First-principles data

Crystal & Symmetry & Case & Theory & Result \\
\hline
NaCa2NTe & Imma & O on N's site & the study of a defect (r2SCAN, against HSE06's band edges) & energy of formation of the defect with the Fermi energy at the gap centre, in the growth limit that favours it 0.05 eV \\
triclinic Mg2TlSn2As5 & P1 & Ge_Tl & the study of a defect (r2SCAN+rVV10, against HSE06's band edges) & energy of formation of the defect with the Fermi energy at the gap centre, in the growth limit that favours it -0.96 eV \\
SiO2 & C2/m & interstitial Na & the study of a defect (r2SCAN, against HSE06's band edges) & energy of formation of the defect with the Fermi energy at the gap centre, in the growth limit that favours it -0.76 eV; formation energy of interstitial Na at mid-gap, referenced to elemental Na -1.78 eV \\
monoclinic Sr2CaWO6 & - & Ru_i & the study of a defect (r2SCAN, against HSE06's band edges) & energy of formation of the defect with the Fermi energy at the gap centre, in the growth limit that favours it 3.97 eV; formation energy of interstitial Ru at mid-gap, referenced to elemental Ru 3.97 eV \\
monoclinic Mg2Al2O5 & C2/m & Cu_i & the study of a defect (r2SCAN, against HSE06's band edges) & energy of formation of the defect with the Fermi energy at the gap centre, in the growth limit that favours it 4.53 eV; formation energy of interstitial Cu at mid-gap, referenced to elemental Cu 4.53 eV \\
tetragonal SiS2 & I-42d & Al on Si's site & the study of a defect (r2SCAN, against HSE06's band edges, with one trapped carrier's self-interaction removed) & energy of formation of the defect with the Fermi energy at the gap centre, in the growth limit that favours it -0.02 eV \\
orthorhombic In7AsP6 & Cmc21 & H_i & the study of a defect (r2SCAN+rVV10, against HSE06's band edges) & energy of formation of the defect with the Fermi energy at the gap centre, in the growth limit that favours it 1.65 eV \\
orthorhombic Zn3BeTe4 & Pmn21 & H_i & the study of a defect (r2SCAN+rVV10, against HSE06's band edges) & energy of formation of the defect with the Fermi energy at the gap centre, in the growth limit that favours it 1.23 eV \\
scheelite hafnium germanate & - & Cu_i & the study of a defect (r2SCAN, against HSE06's band edges) & energy of formation of the defect with the Fermi energy at the gap centre, in the growth limit that favours it 4.04 eV; ΔEf of the interstitial (EF at mid-gap, μ of the pure element) 4.04 eV \\
hexagonal Mg4As2Te & P63/mmc & H_i & the study of a defect (r2SCAN, against HSE06's band edges) & energy of formation of the defect with the Fermi energy at the gap centre, in the growth limit that favours it 1.85 eV \\
PbCrO4 & I41/amd & P on Cr's site & the study of a defect (r2SCAN, against HSE06's band edges, with one trapped carrier's self-interaction removed) & energy of formation of the defect with the Fermi energy at the gap centre, in the growth limit that favours it 1.03 eV \\
hexagonal ordered In0.25Al0.75P & P63mc & Si_P & the study of a defect (r2SCAN, against HSE06's band edges, with one trapped carrier's self-interaction removed) & energy of formation of the defect with the Fermi energy at the gap centre, in the growth limit that favours it 1.42 eV \\
orthorhombic BaAg2SiSe4 & Ama2 & H_i & the study of a defect (r2SCAN+rVV10, against HSE06's band edges) & energy of formation of the defect with the Fermi energy at the gap centre, in the growth limit that favours it 0.84 eV \\
orthorhombic Sc2SnSe4 & Pnma & H_i & the study of a defect (r2SCAN+rVV10, against HSE06's band edges) & energy of formation of the defect with the Fermi energy at the gap centre, in the growth limit that favours it 1.26 eV \\
monoclinic Th3HfO8 & P21/c & Li_i & the study of a defect (r2SCAN, against HSE06's band edges) & energy of formation of the defect with the Fermi energy at the gap centre, in the growth limit that favours it -0.38 eV; formation energy of interstitial Li at mid-gap, referenced to elemental Li -0.86 eV \\
monoclinic Ag4Hg4V3O12(AsO4) & C2 & Hg_Ag & the study of a defect (r2SCAN, against HSE06's band edges) & energy of formation of the defect with the Fermi energy at the gap centre, in the growth limit that favours it 0.43 eV \\